When the point defect v<sub>Mo</sub><sup>0</sup> (next to 8 V) in rhombohedral Mo<sub>3</sub>V<sub>4</sub> (R-3m) (28-atom cell, V-rich growth conditions) is calculated with HSE (remark: doubtful: it includes the strain energy of another functional's geometry), the formation energy is 3.42 eV.